Computed values

crystal	space group	system	functional	remark	result
Ti8C4N	R-3m	W substituting for Ti (4-fold site), 1 in 16	HSE06	-	DOS near EF (about ±0.4 eV) 0.348 states/eV per atom
Rh5Cu	P4/mmm	(101) surface, 10.4 Å film	r2SCAN+SOC	-	workfunction 4.67 eV
V8Pt	I4/mmm	-	r2SCAN	-	DOS near EF (about ±0.2 eV) 0.997 states/eV per atom
Ge (germanium)	P42/mnm	(001) surface, slab thickness 10.0 Å, H-passivated	LDA	-	conduction band minimum below the vacuum level 3.66 eV
Sr2PdAuIn4 (010) surface	Amm2	11.4 Å slab	HSE06	doubtful	DOS near EF (about ±0.2 eV) 0.433 states/eV per atom
In3Sb2 (10-10) surface	P-3m1	4.2 Å slab	PBEsol	-	specific surface energy 0.64 J m⁻²
VCoGe	Pnma	-	PBEsol	-	theoretical band gap 0.00 eV
ZrPdNiSn (110) surface	F-43m	4.5 Å slab	r2SCAN	-	specific surface energy 1.41 J m⁻²